Calculated properties

MACE-MPA-0 (machine-learned potential) gives the Au4Si(100) surface [C2221, orthorhombic] (11.7 Å thick film) (remark: doubtful) a surface energy γ of 0.79 J/m2.

HSE06 hybrid DFT gives the Li3BrI2(100) surface [Imm2, orthorhombic] (10.9 Å thick film) a surface energy γ of 0.13 J/m2.